Computed values

V_O–F complex near the a-Al₂O₃/1L-MoS₂ interface, distance from interface 1 into the amorphous Al₂O₃: 1.5 Å; r2SCAN+rVV10 (remark: one site in one model; includes a wider rearrangement of the stack; a lower structure may be missing; not checked against measurements); passivation reaction energy (negative if exothermic) exchanging atoms with F2 molecules (Fermi level at mid-gap of monolayer MoS2): -4.51 eV; passivation reaction energy (negative if exothermic) from HF, releasing 1/2 H2 (Fermi level at mid-gap of monolayer MoS2): -1.69 eV
3C-SiC (F-43m), Y on Si's site, neutral, 1 unpaired electron; HSE06 (partly with r2SCAN force constants) + T-matrix and Boltzmann transport (remark: the same calculation in r2SCAN missed its lab check; leaves out scattering by the defect's spin or reorientation; may not be converged in the phonon mesh; from a small supercell, whose images affect the defect strongly); threshold defect concentration (lowering the lattice thermal conductivity at 300 K by 10%): 1.6e+18 cm⁻³; threshold defect concentration (lowering the lattice thermal conductivity at 300 K by 50%): 3.9e+19 cm⁻³
In-Ga-Zn oxide (amorphous, 1:4:1 metal atomic ratio), O atom (of a hydroxyl; neighbours Ga at 1.83 Å (which has 4 O), Zn at 2.01 Å (5 O); H at 1.008 Å; 1.01 Å from the defect) at interstitial H (charge +1; as a hydroxyl; nearest metals Ga at 2.3 Å, Ga at 2.4 Å, Zn at 2.5 Å, Zn at 2.6 Å and Ga at 3.1 Å); r2SCAN with half a core hole (remark: such values missed their lab check; a learned potential made the glass); shift of the onset of the O K-edge absorption (relative to the same atom without the defect): 2.01 eV; shift of the centroid of the O K-edge absorption (relative to the same atom without the defect): 1.44 eV
hydroxylated (001) surface of anatase TiO₂ with 4.7 terminal OH groups per nm², O atom (in C2H7O3Ti; bonded to C and Ti, and to Ti of the surface) of the adsorbed product of the step O-Ti(OMe)3* + H2O → O-Ti(OH)(OMe)2* + MeOH (earlier: Ti(OMe)4 monomer binds at O-H and loses OMe as MeOH), surface coverage 0.78 nm⁻²; r2SCAN ΔSCF on r2SCAN+rVV10 geometries (remark: its lab check passed, but had no case like this; the real surface's full reconstruction is left out; the product may have lower forms); core-level O 1s binding energy (from the vacuum level of the adsorbate-free surface, calibrated to one measured line): 537.24 eV; core-level O 1s binding-energy shift (relative to the substrate's own line): 1.59 eV; initial-state part of the O 1s shift (relative to the substrate's own line): 0.53 eV; final-state (screening) part of the O 1s shift (relative to the substrate's own line): 1.06 eV
clean CoSi₂(111) (Si-Co-Si trilayer at the surface) after uptake of 3.6 O/nm², reaction H2O(g) → O(surface) + H2(g), 1.10 nm² supercell; rev-vdW-DF2//r2SCAN+rVV10 (remark: not checked against measurements; a rebuilt layer, which a real surface needn't reach); mean reaction energy (from zero up to this coverage): -1.07 eV
Si₂₂C₂₂O₃₃H₆₆ model of organosilicate glass (SiCOH) with a methyl-to-silicon ratio of 1, reaction Si-CH3 + HBr → Si-Br + CH4 of one molecule with one Si-CH3 bond, bond length 1.84 Å at one typical site, attacked Si: O 1.62, 1.63, 1.63 Å, C 1.84 Å, leaving C neighbours 3 H and 1 Si, angles with the bond 111°, 111°, 111°; PBE0-D3(BJ) on r2SCAN+rVV10 geometries (remark: barely checked against measurements; the glass is a bond-switching model; probably about 0.2 eV too low, to judge by coupled cluster on molecules); transition-state energy (relative to the free gas and the empty glass): 1.59 eV; activation barrier (from the molecule's lowest state beside the bond): 1.70 eV
amorphous In-Ga oxide (In:Ga = 1:5), O atom (bonded to 1 In and 2 Ga at 1.85 to 2.15 Å), defect-free, quenched sample 7; r2SCAN with semicore states (remark: such values missed their lab check; a learned potential made the glass); quadrupole coupling C_Q of ¹⁷O: 4.32 MHz
β-phase Si₃N₄(0001) at coverages of 6.0 NH₂ nm⁻² and 6.0 NH nm⁻², reaction N-AlEt2* + NH3 + NH3 → N-AlEt(NH2)* + C2H6 + NH3 (co-reactant's ligand exchange; following N-H* + AlEt3 → N-AlEt2* + C2H6; the grafted Al is bonded to one N and two NH2 of the surface), cell area 1.50 nm²; r2SCAN+rVV10 (remark: this method missed its lab check on barriers); transition-state energy (relative to the separated reactants): -0.03 eV; reverse barrier (from the adsorbed products): 1.14 eV
oxygen-vacancy–fluorine complex near the interface of m-HfO₂(001) grown on a-SiO₂, 0.8 Å from interface 2 in m-HfO₂; r2SCAN (remark: one site in one model; includes a wider rearrangement of the stack; the same calculation in HSE06 missed its lab check); transition level above valence band of monoclinic HfO2 (0/-1): 4.48 eV
reaction Si2H6* → 2 SiH3* on Ru/Si-terminated CsCl-type RuSi(110) precovered with 14.4 Si per nm², supercell area of 0.97 nm²; rev-vdW-DF2 (remark: this method missed its lab check on clean surfaces' barriers; the surface itself rearranges); activation barrier from the adsorbed reactant: 1.15 eV; reverse activation barrier from the separately adsorbed products: 1.77 eV; energy of the transition state relative to the gas-phase reactant: 0.78 eV
m-HfO₂, vacancy–Ba defect pair (v_O–Ba_Hf), charge -3, spin 1/2, on the O site with 3 Hf at a mean 2.08 Å, about C1 symmetry, nucleus: Ba with 7 O at 2.39 to 3.08 Å, part of the defect, 3.39 Å from the atom with the most spin; PBEsol on HSE06 geometries (remark: the isotropic part lacks core polarization); isotropic ¹³⁷Ba hyperfine coupling a: 25.3 MHz; axial ¹³⁷Ba hyperfine coupling b (A∥ = a + 2b): 9.06 MHz
single Rh atom adsorbed at a close-packed step of V(110); transition-state theory on PBEsol (remark: the same calculation in r2SCAN+rVV10 missed its lab check on barriers; the adatom is metastable, as it's lower once it enters or rearranges the surface); rate per path of hopping on the terrace (25 °C): 2.3e+06 s⁻¹; rate per path of hopping on the terrace (100 °C): 3.4e+07 s⁻¹; rate per path of hopping on the terrace (250 °C): 7.6e+08 s⁻¹; rate per path of hopping on the terrace (400 °C): 4.3e+09 s⁻¹
*CH₃CCHC → *CH₂CCHC + *H over Ir(100); optB88-vdW//rev-vdW-DF2 (remark: the same calculation in rev-vdW-DF2 missed its lab check); activation barrier from the adsorbed reactant: 0.83 eV
clean Co(0001), ordered monolayer of the phosphonic acid C10H6F17O3P (R-PO(OH)2 → RPO3* + H2, R = 1H,1H,2H,2H-perfluorodecyl), molecular coverage 3.17 nm⁻², 1 per periodic cell; optB88-vdW on rev-vdW-DF2 geometries (remark: this kind of calculation missed its lab check; such changes were mostly too negative; noisy by about 0.05 eV); change in work function on coating: -0.01 eV
In-Ga-Zn oxide (amorphous, 3:2:1 metal atomic ratio), Ga atom (bonded to 4 O; 3.99 Å from the defect) at an O vacancy (charge +2; the missing O was bonded to 2 In, 1 Ga and 1 Zn; nearest metals Ga at 2.0 Å, In at 2.1 Å, Zn at 2.2 Å, In at 2.2 Å and In at 3.4 Å); r2SCAN (remark: not checked against measurements; a learned potential made the glass; without the cell's charged background, about 0.2 eV higher per unit of positive charge; with the core hole its sign may differ); initial-state Ga 1s binding-energy shift (relative to its element's mean in the defect-free film): -0.15 eV; initial-state Ga 1s binding-energy shift (relative to the same atom without the defect): -0.10 eV
amorphous Ga-Zn oxide (Ga:Zn = 1:1), O atom (neighbours Ga at 1.85 Å (which has 3 O), Ga at 1.87 Å (4 O), Zn at 1.94 Å (4 O); 2.4 Å from the defect) at an O vacancy with one H 3.2 Å away (charge 0; as H on metal; the missing O was bonded to 2 Ga and 1 Zn; the metals nearest to the vacant site are Ga at 1.6 Å, Zn at 1.7 Å, Zn at 2.6 Å, Ga at 3.1 Å and Ga at 3.2 Å); r2SCAN (remark: not checked against measurements; a learned potential made the glass; this form is never the stable one in HSE06); isotropic ¹⁷O hyperfine coupling: -18.4 MHz; principal ¹⁷O hyperfine value (smallest in size): -10.2 MHz; principal ¹⁷O hyperfine value (middle in size): -10.7 MHz; principal ¹⁷O hyperfine value (largest in size): -34.4 MHz
clean Pt(111), ordered monolayer of the alkyne C12H5F17 (R-C≡CH → RCC* + ½ H2, R = 1H,1H,2H,2H-perfluorodecyl), molecular coverage 3.75 nm⁻², 1 per periodic cell; BEEF-vdW on rev-vdW-DF2 geometries (remark: this kind of calculation missed its lab check; such changes were mostly too negative); change in work function on coating: -0.29 eV
beta-Ga₂O₃ (#12), Si–Be defect pair (Si_Ga–Be_Ga), charge +1, spin 1/2, on the Ga site with 4 O at a mean 1.84 Å and the Ga site with 4 O at a mean 1.84 Å, about Cs symmetry, nucleus: O with 1 Be at 1.60 Å and 2 Ga at 1.83 to 1.93 Å, 2.7 Å from the atom with the most spin, mean of 2 alike; r2SCAN on HSE06 geometries (remark: in a test radical the isotropic part was over 25% off the all-electron value); isotropic ¹⁷O hyperfine coupling a: -5.66 MHz; axial ¹⁷O hyperfine coupling b (A∥ = a + 2b): -7.13 MHz
MgO, Ni substitutional on Mg (Ni_Mg), charge -1, spin 1/2, about D2h symmetry, nucleus: O with 5 Mg at 1.99 to 2.09 Å and 1 Ni at 2.23 Å, 2.23 Å from the atom with the most spin, mean of 2 alike; HSE06; isotropic ¹⁷O hyperfine coupling a: -10.0 MHz; axial ¹⁷O hyperfine coupling b (A∥ = a + 2b): -2.55 MHz; quadrupole coupling eQVzz/h of ¹⁷O: -0.24 MHz; field-gradient asymmetry η: 0.29; net spin on the atom (in its Voronoi cell): 0.007 electrons; net s spin on the atom (in its PAW sphere): 0.001 electrons
In-Zn-O in the amorphous phase (In:Zn at. ratio 2:1), In atom (bonded to 6 O; 3.34 Å from the defect) at an O vacancy (charge 0; the missing O was bonded to 4 In; nearest metals In at 2.0 Å, In at 2.0 Å, In at 2.5 Å, In at 2.6 Å and In at 3.3 Å); LAK on r2SCAN geometries (remark: such values missed their lab check, which had only other elements; a learned potential made the glass; it may ionize in a larger cell; includes a lasting rearrangement of the glass); quadrupole coupling C_Q of ¹¹⁵In: 199 MHz
gaseous TeI, name: tellurium monoiodide; G0W0@ωB97X-D3(BJ)//ωB97X-D3(BJ) (remark: not checked against measurements); binding energy of occupied level 7 (counted from the highest, with levels of like energy grouped): 11.8 eV; binding energy of occupied level 8 (counted from the highest, with levels of like energy grouped): 18.2 eV; binding energy of occupied level 9 (counted from the highest, with levels of like energy grouped): 19.1 eV; binding energy of occupied level 10 (counted from the highest, with levels of like energy grouped): 22.2 eV
GaAs, vacancy–Zn defect pair (v_As–Zn_Ga), charge +1, spin 1/2, about Cs symmetry, nucleus: As with 4 Ga at 2.45 to 2.47 Å, 2.45 Å from the atom with the most spin; r2SCAN on HSE06 geometries (remark: this charge is never the stable one); quadrupole coupling eQVzz/h of ⁷⁵As: 21.2 MHz; net spin on the atom (in its Voronoi cell): 0.045 electrons
interstitial O at the Σ5 (310)[001] symmetric tilt grain boundary in θ-CuAl2, 1 solute atom per 0.91 nm²; r2SCAN (remark: not checked against measurements; the fracture surfaces are metastable); Rice-Wang change in the work of separation per solute atom (negative if embrittling) (solute at its most stable site on either fracture surface): -0.36 eV; change in the work of separation per area (solute at its most stable site on either fracture surface): -0.06 J/m²; free-surface segregation energy from an interstitial site in bulk CuAl2 (negative if bound) (solute at its most stable site on either fracture surface): -0.54 eV
glassy GeSe, reaction Ge-Ge + CH3OH → Ge-OCH3 + H-Ge of one molecule with one Ge-Ge bond, reaction at one typical bond 2.47 Å long, with 2 Se and 2 Ge around the attacked germanium and 2 Se and 2 Ge around the outgoing one, whose remaining bonds lie 91°, 102° and 151° from the reacting bond; PBE0-D3(BJ) on r2SCAN+rVV10 geometries (remark: not checked against measurements; a learned potential made the glass); energy of the molecule beside the bond before it reacts (relative to the free gas and the empty glass): -0.69 eV